Calculations on Bi migration by the vacancy mechanism in Nb4N3 (space group I4/mmm) (on Nb's site, paired with a vacancy of Nb, rich limits set by the pure elements or spontaneous vacancies, ignoring other compounds) with r2SCAN meta-GGA (remark: this method missed its lab check; diffusion in real samples may be far faster) yield a diffusion activation energy at the equilibrium vacancy concentration under Nb-rich conditions of 4.79 eV and a diffusion activation energy at the equilibrium vacancy concentration under N-rich conditions of 3.17 eV.